First-principles data

## bare W(110), MoCl5 adsorbed on a full inhibitor layer of HCOOH (bound by HCOOH → CHO2* + ½ H2; 7.4 per nm²), less one molecule per cell,, 1.48 nm² cell
rev-vdW-DF2//r²SCAN+rVV10 results
remark: not checked against measurements
molecular adsorption energy (negative if bound): -1.76 eV

## (101)-oriented α-cristobalite SiO2 with a single-silanol surface concentration of 4.9 × 10¹⁴ cm⁻², Cl atom (in C2H5Cl3Mo; bonded to Mo; one of 2 alike) of the adsorbed product of the step O-MoCl4* + BEt3 → O-MoEtCl3* + BEt2Cl (earlier: MoCl5 binds at O-H and loses Cl as HCl), areal coverage of 0.61 per square nanometer
r²SCAN ΔSCF on r²SCAN+rVV10 geometries results
remark: not checked against measurements; the product may have lower forms
Cl 2p3/2 binding energy shift relative to Cl bonded to H in gas-phase HCl: -2.61 eV
initial-state contribution to the Cl 2p3/2 core-level shift relative to Cl bonded to H in gas-phase HCl: -0.07 eV
final-state contribution to the Cl 2p3/2 core-level shift relative to Cl bonded to H in gas-phase HCl: -2.54 eV